Computed values

Formula	Symmetry	Case	Functional	Remark	Result	measured
Y3CoSi3	C2/m, no. 12	(001) facet, Y-terminated, with Co beneath	r2SCAN meta-GGA	-	vacuum work function 2.8 eV	-
delafossite copper scandium oxide	R-3m, no. 166	native oxygen interstitial	r2SCAN with HSE06 band edges	-	0–0 transition energy for electron capture starting from charge state 0 1.85 eV; Franck–Condon shift for electron capture at charge 0 0.36 eV; luminescence peak if a centre of charge 0 captures an electron radiatively 1.49 eV; emission FWHM at 300 K for electron capture in charge state 0 0.37 eV	-
ZnInGaO4	R3m	Bi on Ga's site	r2SCAN with HSE06 band edges	further charges may be stable	ZPL energy for hole capture by the 0 charge state 1.52 eV; relaxation energy E_rel (hole capture, initial charge 0) 0.74 eV; mean energy of the phonons coupled to hole capture by a centre of charge 0 62 meV; HR factor S, lower limit (h⁺ capture, charge state 0) 11.9; classical nonradiative hole-trapping barrier (defect charge 0 before capture) 0.21 eV; E_em (radiative h⁺ capture, initial charge 0) 0.78 eV	-
CaCu5-type LaNi5	P6/mmm	(0001) surface, ending in 3 Ni over LaNi2	r2SCAN meta-GGA	-	vacuum work function 4.7 eV	LaNi5 (phase not stated): work function 3.47 eV (1200 to 1450 K, thermionic, at maximum emission current, thermionic emission)
rhombohedral BiI3	R-3	-	r2SCAN+rVV10 with HSE06 band edges	-	Fermi-level limit for hole doping measured upward from the top of the valence band 0.58 eV; n-type doping limit below the CBM 0.70 eV	-
WMoS4	P-6m2, no. 187	neutral vacancy on the molybdenum sublattice, Mo-rich	r2SCAN+rVV10	-	formation energy 7.2 eV	-
Mg2Ga2SeS4	P-3m1	interstitial H, in the growth that favours it most	r2SCAN+rVV10 with HSE06 band edges	-	defect formation energy at mid-gap 1.44 eV	-
Zr4C2TeSe	P-6m2, no. 187	(10-10) facet, terminated by Se (out of Zr2Se), with 2 Zr (out of Zr2Te) and 2 C beneath	r2SCAN meta-GGA	-	vacuum work function 3.6 eV	-